DFT results

r²SCAN+rVV10//rev-vdW-DF2 predicts that CH3OH* → CH3* + OH* on the Rh(211) surface with 1.7 (EtCp) nm⁻² preadsorbed (1.78 nm² of surface per periodic cell) (remark: not checked against measurements; the slab's lower magnetic state isn't used) has a reaction energy at infinite separation of the adsorbed species of -1.09 eV.
rev-vdW-DF2 gives the reaction Ir(MeCp)(chd)* → Ir(chd)* + (MeCp)* on Ir(100) (chd: 1,3-cyclohexadiene) (remark: this method puts whole depositions too far uphill; an adsorbate's ring lies on the surface, and has nearly left its metal) a reaction energy at infinite separation of the adsorbed species of -1.13 eV.
r²SCAN+rVV10 gives the reaction O-H* + O-Co(C5H5)* → (O)2Co* + CpH (later ligand exchange; following O-H* + CoCp2 → O-Co(C5H5)* + CpH; the grafted Co is bonded to one O and two OH of the surface) on OH-terminated α-Al2O3(0001) with a bridging-OH coverage of 15.3 per nm² (cell cross-section 1.37 nm² parallel to the surface) (remark: not checked against measurements; its electronic state is in doubt; the initial surface has a lower form; the reference surface isn't in its lowest form; the surface rearranged as it relaxed) a ΔE_r at the best site identified, products at infinite separation of 1.66 eV.
r²SCAN+rVV10 gives the ligand transfer F* + Hhfac → hfac* + HF, which hands hfac to the added Ga atom (originally bonded to 6 F) on GaF3(01-12) with one added GaF3 unit (simulation cell with a 2.01 nm² cross-section parallel to the surface) (remark: not checked against measurements; a surface atom is also pulled from its site) a ΔE (separated reactants → separated products) of -0.36 eV, a ΔE_rxn (separated reactants → adsorbed products, before desorption) of -0.87 eV and an energy change on desorption of the gaseous product of 0.51 eV.